DFT results

formula, theory, remark, peak energy of the proposed reaction pathway with respect to the adsorbed reactant [eV]
the reaction Ir(PF3)* → Ir* + PF3* on Al/Ir-terminated IrAl(110), rev-vdW-DF2, "this method missed its lab check; no saddle, as the path falls straight to the products", 1.09